Computed values

Crystal & Symmetry & experiment & Functional & Cell parameter a [Å] & Mass density [g cm⁻³] & Mean nearest-neighbour (NN) spacing [Å] & Average distance from Co to its 6 nearest neighbors [Å] \\
\hline
C15 TiCo$_2$ & Fd$\bar{3}$m & a = 6.704 Å (MgCu2 type (C15), Ti-rich side, X-ray diffraction) & DFT-r2SCAN & 6.578 & 7.734 & 2.460 & 2.326 \\